HSE06+D3 gives BeCs2HBr3 in Pnma, #62 an E_f of -1.4 eV per atom.